ZnNi4O5 (C2/m) by r2SCAN+U -> nearest neighbours (Ni–O) 2.09 Å, nearest neighbours (Zn–O) 2.11 Å
orthorhombic FeCo<sub>6</sub>Ni<sub>5</sub> (Immm, No. 71) by DFT (r2SCAN) -> nearest neighbours (Ni–Ni) 2.41 Å, nearest neighbours (Co–Co) 2.43 Å, nearest neighbours (Fe–Ni) 2.47 Å
tetragonal Na<sub>2</sub>Ni(NH<sub>3</sub>)<sub>2</sub>(NH<sub>2</sub>)<sub>4</sub> (I4/m, No. 87) by r2SCAN+rVV10 -> nearest neighbours (N–H) 1.02 Å, nearest neighbours (Ni–N) 1.91 Å, nearest neighbours (Na–N) 2.43 Å
cubic Rb<sub>2</sub>LiLuCl<sub>6</sub> (Fm-3m, No. 225) by r2SCAN+rVV10 -> nearest neighbours (Li–Cl) 2.52 Å, nearest neighbours (Lu–Cl) 2.56 Å, nearest neighbours (Rb–Cl) 3.59 Å
monoclinic ScZr<sub>2</sub> (C2/c, No. 15) by DFT (r2SCAN) -> nearest neighbours (Zr–Zr) 3.16 Å, nearest neighbours (Sc–Zr) 3.18 Å
C20H18N4O12S2 (P-1) by r2SCAN+rVV10 -> nearest neighbours (H–O) 0.99 Å, nearest neighbours (H–N) 1.03 Å, nearest neighbours (C–H) 1.07 Å, nearest neighbours (C–O) 1.24 Å, nearest neighbours (C–N) 1.34 Å, nearest neighbours (C–C) 1.37 Å
orthorhombic BaHoAgSe<sub>2</sub>S (Cmcm, No. 63) by r2SCAN+rVV10 -> nearest neighbours (Ag–S) 2.53 Å, nearest neighbours (Ag–Se) 2.60 Å, nearest neighbours (Ho–S) 2.79 Å, nearest neighbours (Ba–S) 3.15 Å
monoclinic Na<sub>3</sub>LuI<sub>6</sub> (C2, No. 5) by r2SCAN+rVV10 -> nearest neighbours (Lu–I) 2.98 Å, nearest neighbours (Na–I) 3.14 Å
triclinic C<sub>17</sub>H<sub>8</sub>Br<sub>2</sub>F<sub>4</sub>O<sub>2</sub> (P-1, No. 2) by r2SCAN+rVV10 -> nearest neighbours (C–H) 1.08 Å, nearest neighbours (C–O) 1.23 Å, nearest neighbours (C–F) 1.33 Å, nearest neighbours (C–C) 1.35 Å, nearest neighbours (C–Br) 1.87 Å
triclinic C<sub>22</sub>H<sub>30</sub>N<sub>2</sub>O<sub>12</sub> (P-1, No. 2) by r2SCAN+rVV10 -> nearest neighbours (H–O) 0.98 Å, nearest neighbours (C–H) 1.08 Å, nearest neighbours (H–N) 1.08 Å, nearest neighbours (C–O) 1.23 Å, nearest neighbours (C–C) 1.39 Å
monoclinic BaZn<sub>3</sub>Al<sub>3</sub> (P2<sub>1</sub>/m, No. 11) by DFT (r2SCAN) -> nearest neighbours (Zn–Al) 2.57 Å, nearest neighbours (Ba–Zn) 3.33 Å
triclinic C<sub>19</sub>H<sub>15</sub>FO<sub>2</sub> (P-1, No. 2) by r2SCAN+rVV10 -> nearest neighbours (H–O) 1.01 Å, nearest neighbours (C–H) 1.08 Å, nearest neighbours (C–O) 1.23 Å, nearest neighbours (C–F) 1.35 Å, nearest neighbours (C–C) 1.37 Å
YBO3 (Cmcm) by DFT (r2SCAN) -> nearest neighbours (B–O) 1.36 Å, nearest neighbours (Y–O) 2.28 Å
tetragonal MgNbAu<sub>2</sub> (P4/mmm, No. 123) by DFT (r2SCAN) -> nearest neighbours (Mg–Au) 2.85 Å, nearest neighbours (Nb–Au) 2.89 Å
tetragonal ZrIrGa<sub>5</sub> (P4/mmm, No. 123) by DFT (r2SCAN) -> nearest neighbours (Ir–Ga) 2.52 Å, nearest neighbours (Ga–Ga) 2.75 Å, nearest neighbours (Zr–Ga) 2.89 Å
BaAgBi (P-6m2) by r2SCAN+rVV10 -> nearest neighbours (Ag–Bi) 2.83 Å, nearest neighbours (Ba–Ag) 3.70 Å
tetragonal Ca<sub>2</sub>Ni<sub>4</sub>ZnGa<sub>3</sub> (P-4m2, No. 115) by DFT (r2SCAN) -> nearest neighbours (Ni–Ga) 2.37 Å, nearest neighbours (Ni–Zn) 2.42 Å, nearest neighbours (Ca–Ni) 3.13 Å
orthorhombic AgAuZn<sub>3</sub> (Cmcm, No. 63) by DFT (r2SCAN) -> nearest neighbours (Zn–Zn) 2.43 Å, nearest neighbours (Au–Zn) 2.54 Å, nearest neighbours (Ag–Ag) 2.88 Å
orthorhombic Ce<sub>2</sub>W<sub>2</sub>N<sub>5</sub>H (Amm2, No. 38) by DFT (r2SCAN) -> nearest neighbours (W–N) 1.92 Å, nearest neighbours (W–H) 1.98 Å, nearest neighbours (Ce–H) 2.48 Å, nearest neighbours (Ce–N) 2.56 Å
orthorhombic KLiCrO<sub>4</sub> (Pna2<sub>1</sub>, No. 33) by DFT (r2SCAN) -> nearest neighbours (Cr–O) 1.62 Å, nearest neighbours (Li–O) 1.91 Å, nearest neighbours (K–O) 2.67 Å
Fr2TaBr6 (Fm-3m) by r2SCAN+rVV10 -> nearest neighbours (Ta–Br) 2.58 Å, nearest neighbours (Fr–Br) 3.82 Å
tetragonal MnPd<sub>12</sub>Sb<sub>3</sub> (P4/mmm, No. 123) by DFT (r2SCAN) -> nearest neighbours (Pd–Sb) 2.74 Å, nearest neighbours (Mn–Pd) 2.78 Å, nearest neighbours (Pd–Pd) 2.78 Å
rhombohedral Sc<sub>3</sub>Rh<sub>4</sub>Ga (R-3m, No. 166) by DFT (r2SCAN) -> nearest neighbours (Sc–Rh) 2.63 Å, nearest neighbours (Rh–Ga) 2.70 Å
Yb3Ga4Ge6 (C2/m) by DFT (r2SCAN) -> nearest neighbours (Ge–Ge) 2.47 Å, nearest neighbours (Ga–Ge) 2.48 Å, nearest neighbours (Yb–Ge) 2.90 Å, nearest neighbours (Yb–Ga) 3.01 Å